At the ωB97M-V//ωB97X-D3(BJ) level, the gas-phase dissociation MoCl4(NCMe)⁻ → MoCl4⁻ + MeCN (NCMe: acetonitrile) (remark: not checked against measurements) shows a dissociation energy D_0 of 0.47 eV.

According to ωB97M-V//ωB97X-D3(BJ), dissociative electron attachment to gas-phase RhCl(NH2) forming NH2⁻ and RhCl (remark: not checked against measurements; a ground state's spin is unsure) has a minimum energy thermochemically required for the reaction at 0 K of 1.70 eV.

According to r2SCAN + dilute-defect thermodynamics, a Ti(i) center in Ti5Si3 (pentatitanium trisilicide) in P63/mcm (in an interstitial hole (non-split), lowest formation energy among the sites found) (remark: not checked against measurements; uses lower magnetic states in which it wasn't relaxed) has an Arrhenius formation energy at 300 °C at exact stoichiometry of 2.95 eV, an apparent activation energy of defect formation at 300 °C for a 0.2 at.% Si excess of 3.91 eV and an apparent activation energy of defect formation at 300 °C for a 0.2 at.% Ti excess of 2.35 eV.

At the ωB97X-D3(BJ) level, gaseous PF2Br⁻ (doublet, anion of: bromodifluorophosphine) shows a highest Hirshfeld spin population among the fluorine atoms of 0.08 and a Br Hirshfeld spin population of 0.03.

According to PBE0-D3(BJ)//ωB97X-D3(BJ), the gas-phase ion-pair formation e⁻ + ZnH(OiPr) → Zn(OiPr)⁺ + H⁻ + e⁻ (remark: not checked against measurements) has a minimum energy thermochemically required for the reaction at 0 K of 10.74 eV.

According to DFT-PBEsol, a He(i) center in fcc copper (ground-state configuration along the migration path) (remark: this method missed its lab check) has an Ω_rel of 10.1 Å^3.

At the scalar-relativistic CCSD(T) level, an isolated Ti⁰–Br⁰ atom pair (lowest electronic state found, head-on collision, vs. center-of-mass energy) (remark: not checked against measurements) shows a distance of closest approach r0 at E = 1 eV of 1.779 Å, a distance of closest approach r0 at E = 3 eV of 1.706 Å, a distance of closest approach r0 at E = 10 eV of 1.547 Å, a distance of closest approach r0 at E = 30 eV of 1.328 Å, a distance of closest approach r0 at E = 100 eV of 1.045 Å and a distance of closest approach r0 at E = 300 eV of 0.795 Å.

According to r2SCAN-D4//ωB97X-D3(BJ), the gas-phase ion-pair formation e⁻ + Hthd → thd⁺ (rearranged) + H⁻ + e⁻ (parent molecule: 2,2,6,6-tetramethyl-3,5-heptanedione (enol), thd: the neutral radical of the 2,2,6,6-tetramethyl-3,5-heptanedionato ligand) (remark: not checked against measurements) has a minimum energy thermochemically required for the reaction at 0 K of 9.46 eV.